First-principles data

h-BN [P63/mmc] was studied in vdW-DF-cx, where its mass per unit volume equals 2.34 g/cm^3 and its formation energy with respect to competing phases equals 42 meV atom⁻¹. Experiment gives it a density of 2.25 g/cm³ (hexagonal, theoretical). CaHfF6 [Fm-3m] was studied in PBE, where its mass per unit volume equals 3.49 g/cm^3, its formation energy with respect to competing phases equals -80 meV atom⁻¹ and its E_coh equals 5.78 eV per atom.